Computed values

Al diffusion in bulk Rh by PBEsol (remark: the same calculation in r2SCAN missed its lab check) → E_m of the substitutional Al–Rh vacancy pair 1.81 eV